formula & space group & case & functional & remark & result \\
\hline
TiMo4Cr3N8 & No. 156 & - & LAK & - & electronic DOS in a window of about ±0.4 eV centered on the Fermi energy 0.530 states/eV per atom \\
Ga5AlN6 & R3 & - & r²SCAN & without LO-TO splitting & highest Γ-point phonon frequency 705 cm⁻¹ \\
ordered In0.5Ga0.25Al0.25N & No. 8 & +2% axial strain along [100] at fixed cross-section & GGA-PBE & - & average nearest-neighbor distance ⟨d_NN⟩ 2.002 Å; minimum first-shell coordination distance d_min of Ga 1.942 Å; longest center-to-vertex distance in the Ga coordination polyhedron 2.044 Å \\
Li2InPb & No. 225 & under biaxial strain of +3% in the (001) plane, other dimensions fixed & r²SCAN & - & average nearest-neighbor distance ⟨d_NN⟩ 3.046 Å; minimum first-shell coordination distance d_min of Pb 3.046 Å; longest center-to-vertex distance in the Pb coordination polyhedron 3.046 Å \\